Q: What does AM05 give for Zr2Ti2GeSi (P4mm) (+2% biaxial strain in the (001) plane, other dimensions held)?
A: The density of states within about 0.2 eV of the Fermi level is 0.890 states/eV per atom, the energy relative to the unstrained cell is 13.64 meV/atom and the mean in-plane stress, positive in tension is 5.850 GPa.